DFT results

At the MS-B86bl level, rhombohedral zinc monoselenide in R3m, rhombohedral shows a computed smallest direct gap of 1.669 eV. As measured, ZnSe (F-43m) has a band gap of 2.8 eV (0 K).

At the PBEsol level, orthorhombic Ir-Cu-Al compound IrCu<sub>2</sub>Al<sub>4</sub> in Cmmm, orthorhombic shows a computed band gap of 0.00 eV.

At the HSE06 level, cubic rubidium hexafluorotitanate(IV) in Fm-3m, cubic shows a computed smallest direct gap of 7.348 eV and a median energy of the optical transitions of 15.54 eV.

According to PET-MAD-S 1.6 (machine-learned potential), pyrite-type GeN<sub>2</sub> has a volume of 8.6 Å³/atom.

At the r2SCAN level, hexagonal Ti-Pd-Al compound TiPdAl in P6<sub>3</sub>/mmc, hexagonal shows a density of states within about 0.2 eV of the Fermi level of 0.708 states/eV per atom.

At the PBEsol level, CdCu2ZnO4 in P-42m shows a Poisson's ratio (Hill average) of 0.364, a longitudinal speed of sound in a polycrystal of 5.024 km/s, a transverse speed of sound in a polycrystal of 2.323 km/s and an elastic Debye temperature of 345.6 K.

According to DD-RSH-CAM, monoclinic indium aluminum sulfide In<sub>3</sub>AlS<sub>6</sub> in Cm, monoclinic has a computed band gap of 2.18 eV.

According to PBEsol, Co7Al2 in P-3m1 has an elastic Debye temperature of 452.1 K.

According to PBEsol, tetragonal magnesium boronitride in P4/mmm, tetragonal (+2.4% uniaxial strain along [110]) has an energy relative to the unstrained cell of 2.515 meV/atom and a uniaxial stress, positive in tension of 3.147 GPa.

At the r²SCAN-L level, cubic calcium silver arsenide CaAgAs in F-43m, cubic shows an energy of formation of -0.63 eV/atom.

According to r2SCAN, Sr3Ca3SiS8 in R-3m has an energy of formation of -2.02 eV/atom.

At the r2SCAN level, tetragonal GeSn<sub>3</sub> in I-42d, tetragonal shows a lowest optical phonon at the zone centre (negative if imaginary) of 47.14 cm⁻¹.

At the r2SCAN level, monoclinic Mo-Ir compound Mo<sub>3</sub>Ir in P2/m, monoclinic shows a density of 13.04 g/cm³, a mean distance to the nearest neighbour of 2.670 Å, a lattice constant a of 2.705 Å, a lattice constant b of 4.375 Å, a lattice constant c of 5.253 Å and a β of the conventional cell of 100.4 °.

According to r2SCAN, rhombohedral zirconium niobium nitride ZrNb<sub>5</sub>N<sub>6</sub> in R32, rhombohedral has a density of states within about 0.4 eV of the Fermi level of 0.307 states/eV per atom.

According to r2SCAN, orthorhombic Ni-Au-Zn compound NiAu<sub>2</sub>Zn in Pmmm, orthorhombic has an energy of formation of -0.07 eV/atom.

At the PET-OMat-S (machine-learned potential) level, orthorhombic indium gallium aluminum phosphide In<sub>3</sub>Ga<sub>2</sub>AlP<sub>6</sub> in Pmm2, orthorhombic (remark: without LO-TO splitting) shows a top optical phonon of 420 cm-1.